SevenNet-0 (machine-learned potential) predicts that Tl2MnCl2Br4 (I4/mmm) has an atomic volume of 31 A^3/atom.

r²SCAN predicts that Zr8C5N3 (R-3m) has a DOS near EF (about ±0.4 eV) of 0.226 states/eV per atom.

PBEsol gives AlZnNO (Pca2_1) an electron effective mass of 0.28 m_e.

PBEsol predicts that the (11-20) AgBaP surface (P6_3/mmc) (11.1 Å thick film) has a surface energy γ of 0.9 J m-2.

HSE06 gives the (100) AgK4Cl5 surface (I4) (9.5 Å thick film) a calculated smallest valence-to-conduction band gap at the same k-point of 4.877 eV.

SevenNet-0 (machine-learned potential) gives Pb2VTi5O (Cm) a Debye temperature (elastic) of 260.6 K.

AM05 predicts that the (10-11) Mg2CaP2O8 surface (P-3) (11.5 Å thick film) has an ionization potential of 6.3 eV.

PBEsol predicts that a neutral Te-on-Cd antisite (site 4 of 4) in CdZnTe2 (R3m) (48-atom cell, from the pure elements) has an energy of formation of 2.2 eV.

HSE06 predicts that the (010) surface of Na2Cu2ZrS4 (C2/m) (7.4 Å film) has an ionization potential of 5.5 eV.

PBEsol predicts that PdCoSi (P4/nmm) has a formation energy per atom of -0.6 eV atom⁻¹.

PBEsol gives tellurium-site phosphorus (PTe) (site 2 of 2) in Ge6SSe3Te2 (P3m1) (1/6 substitution) (remark: doubtful: it relaxed to a cell whose proportions differ from the given one's by over 8%) a calculated largest gap near EF of 0.265 eV and a calculated energy gap between occupied and unoccupied states of 0.000 eV.

r2SCAN+SOC gives the neutral tellurium self-interstitial (Te_i) in Sc8As3Te3Se (R-3m) (periodic cell with 30 atoms) a DOS near EF (about ±0.4 eV) of 0.486 states/eV per atom.

r2SCAN+D3(BJ) gives the neutral chlorine vacancy (VCl) (site 1 of 3) in titanium(III) chloride (C2/c) (periodic cell with 32 atoms) an average outward displacement of the defect's nearest neighbors of 0.198 Å and a largest atomic shift in the host crystal of 0.252 Å.

PBEsol predicts that the (100) MnPdSrGe2 surface (I-4m2) (4.3 Å thick film) has a surface energy γ of 1.2 J m-2.

optB86b-vdW predicts that the (11-20) Bi2AuSb surface (R-3m) (10.7 Å thick film) has an electron work function of 4.5 eV.

r2SCAN+rVV10 predicts that a neutral Mn vacancy in LaMn2Rh3 (P6/mmm) (36-atom cell, from the pure elements) has an energy of formation of 1.8 eV.

MS-PBEl predicts that PtHfS3Se (Pm) has an electron effective mass of 0.47 m_e.

r2SCAN+rVV10 gives a 2D form of 2H-tungsten telluride (4-layer stack) an average nearest-neighbour interatomic distance of 2.726 Å, a vertical height h between the lowest and highest atoms of 24.96 Å and an average interlayer distance d of 7.119 Å.

HSEsol predicts that the (11-20) Cu2Co surface (P-6m2) (7.4 Å thick film) has a calculated electronic band gap of 0.0 eV.

HSE06 predicts that nitrogen-site oxygen (ON) in TaNaN2 (I-42d) (1/16 substitution) (remark: doubtful: it includes the strain energy of another functional's geometry) has a ΔE_sub of -1.2 eV.

r²SCAN gives gallium-site magnesium (MgGa) (next to 1 As and 3 P) in Ga2In4P3As3 (Pm) (1/4 substitution) an a of 7.166 Å, a lattice constant b of 4.153 Å, a c of 10.26 Å, an avg. dopant–NN distance (4 neighbors) of 2.538 Å and a ΔV/V (per-atom volumes) of 1.043 %.

r²SCAN predicts that Sr substituting for Y in Y2C3N6 (R-3c) (1 in 8) has an a of 6.500 Å, a c of 29.98 Å, an avg. dopant–NN distance (6 neighbors) of 2.575 Å and a ΔV/V (per-atom volumes) of 2.330 %.

r2SCAN+SOC predicts that the (11-20) InAuZr surface (P6_3/mmc) (4.8 Å thick film) has an electron work function of 4.3 eV.

r²SCAN predicts that the (110) surface of ZrRuRhGa (F-43m) (6.6 Å film) has an average nearest-neighbour interatomic distance of 2.636 Å, a slab thickness between the outermost nuclei of 4.572 Å and a smallest interatomic separation of 2.572 Å.

r²SCAN gives Hg substituting for Ga (next to 3 Pd, 2 Pt and 6 Ti) in Ti2PtPdGa2 (P-6m2) (25% Hg) an a of 4.470 Å, a c of 5.404 Å, an avg. dopant–NN distance (11 neighbors) of 2.804 Å and a ΔV/V (per-atom volumes) of 2.824 %.

PBEsol+D3 predicts that the neutral cadmium vacancy (VCd) (site 4 of 4) in ZnHgCd4S6 (P3m1) (periodic cell with 36 atoms) (remark: doubtful: the moment doesn't fit the electron count, so bands are partly filled on this k-mesh) has a total spin moment per cell of 0.721 μB and a maximum atom-resolved spin moment of 0.126 μB.

HSE06 gives a neutral indium-on-aluminum antisite defect (InAl) (site 3 of 4) in ordered In0.2Al0.8P0.8As0.2 (Imm2) (periodic cell with 30 atoms) a calculated largest gap near EF of 2.005 eV and a calculated energy gap between occupied and unoccupied states of 2.005 eV.

SCAN+rVV10 gives neutral interstitial hydrogen (H_i) in In2YRbCl6 (R3) (periodic cell with 30 atoms) a total spin moment per cell of 1 μB and a maximum atom-resolved spin moment of 0.254 μB.

PET-MAD-S 1.6 (machine-learned potential) predicts that Ge substituting for Si in LaAu6Si2 (P4/mmm) (1 in 8) has a ΔE_sub of 0.3 eV.

HSE06 predicts that the (10-10) ThFr2I6 surface (P-3m1) (7.3 Å thick film) has a calculated electronic band gap of 4.2 eV.

PET-OMat-S (machine-learned potential) gives Au4La (I4/mmm) an atomic volume of 22 A^3/atom.

r²SCAN predicts that the (110) HfSc2Mg surface (P4/mmm) (11.3 Å thick film) has an electron work function of 3.4 eV.